Calculated properties

compound	system	functional	remark	result
(CO)_Se in free-standing monolayer InSe	-	rev-vdW-DF2	the same atoms are lower as another defect; not checked against measurements	formation energy when neutral (from graphite, O2 gas and solid Se) 1.51 eV
HfF4 on O-precovered W(110) (half monolayer, threefold hollows, 2×1 periodicity)	coverage 0.88 per nm², intact	vdW-DF2	not checked against measurements	Ead (negative values indicate attraction to the surface) -1.22 eV
PF3 on Al-terminated RuAl(100) with 7.4 preadsorbed Al atoms per nm²	1.07 nm² cell	r2SCAN+rVV10//rev-vdW-DF2	the same calculation in rev-vdW-DF2 missed its lab check on clean surfaces; an adsorbate has partly split; an adsorbed state may be short-lived	adsorption energy relative to that on the clean surface (positive = destabilized) 0.85 eV
polar orthorhombic (Pca21) ZrO2 with Ce on 6.25% of the cation sites	stress-free, one quasi-random Zr30Ce2O64 cell, uniform polarization reversal through the tetragonal structure	HSE06 on r2SCAN+rVV10 geometries	-	theoretical VBM–CBM gap (at the transition state) 4.14 eV
reaction MoCp2* → Mo(cyclo[CCHCHCHCH])(Cp)* + H* on Mo/N-terminated β-Mo2N(001)	-	optB88-vdW//rev-vdW-DF2	this method puts whole depositions too far uphill	energy of reaction with all species adsorbed separately -0.45 eV
one Ar atom on free-standing monolayer h-BN with a divacancy	at the transition state for passing through	r2SCAN+rVV10	bonds of the sheet break open; within the noise	real wavenumber along the path with the sheet held still 67 cm-1
interstitial H near the a-SiO2/a-InGaZnO4 interface (model 2)	3.1 Å into the amorphous InGaZnO4 from interface 1, bonded to 1 O at charge +1, bonded to 1 Zn at charge -1	TASK	one site in one model; one charge is only metastable; the glass itself may hold the carrier; its depth differs with its charge; the same calculation in HSE06 missed its lab check	thermodynamic transition level ε(+1/-1) relative to the valence band maximum of amorphous InGaZnO4 2.65 eV
CO* on O-precovered Rh(211), 7.5 O nm⁻²	1.07 nm² cell	rev-vdW-DF2	this method missed its lab check on clean surfaces	adsorption energy, with more negative values meaning stronger binding -1.68 eV; adsorption energy relative to that on the clean surface (positive = destabilized) 0.50 eV
(21-32) twin boundary in hcp titanium	-	DFT (r2SCAN)	not checked against measurements; r2SCAN puts another bulk phase lower; may depend on the cell's size	W_sep (to plain, relaxed crystal faces) 3.43 J m-2
aqueous conversion of [Sn(OH)2(H2O)] (distorted trigonal pyramidal, singlet) to [Sn(OH)2(H2O)2] (seesaw, singlet)	balanced by liquid water	PBE0-D3(BJ)/SMD//B3LYP-D4 with no outer waters	not checked against measurements	ΔG°(25 °C) 10.9 kJ/mol
a-SiOC (9 at.% C, H-free, Si42C10O64 supercell)	reaction Si-C + HF → Si-F + H-C of one molecule with one Si-C bond, at one 1.97 Å bond picked for a low transition state, with the attacked Si bonded to 2 O and 2 C, and the leaving C to 4 Si at angles of 84°, 104° and 129° to the bond	r2SCAN on r2SCAN+rVV10 geometries	barely checked against measurements; the glass is a bond-switching model; probably about 0.2 eV too low, to judge by coupled cluster on molecules	energy of the activated complex relative to the free gas and the bare glass 0.88 eV; reaction barrier measured from the molecule's most stable state beside the bond 1.29 eV
Cu self-diffusion along the Σ27 (115)[1-10] symmetric tilt grain boundary in fcc Cu	-	RPBE	the same calculation in r2SCAN missed its lab check	Cu vacancy migration energy along [1-10] 0.30 eV; Cu vacancy migration energy along [55-2] 0.57 eV; Cu self-interstitial migration energy along [1-10] 0.29 eV